First-principles data

| Crystal | Symmetry | Theory | Hole effective mass along b [m₀] | Hole effective mass along the a axis [m₀] | mh* along c [m₀] |
|---|---|---|---|---|---|
| ZnTeO3 (zinc tellurite) | Pnma | r2SCAN | 0.63 | 2.5 | 2.6 |